With r2SCAN+rVV10, we obtain for the reaction Al-O + NH3 → Al-NH2 + H-O of one molecule with one Al-O bond in non-crystalline Zr2Al2O7 (at one 1.85 Å bond picked as typical, with the attacked Al bonded to 6 O, and the leaving O to 2 Al and 1 Zr at angles of 111° and 114° to the bond, with the molecule beside it, before it reacts) (remark: a learned potential made the glass; other bonds change too) a q_Bader(attacked Al) of 2.50 e, a q_Bader(leaving O) of -1.55 e, a Bader charge on the N atom of the molecule of -1.67 e and an AIM charge on the hydrogen atom being transferred of 0.50 e.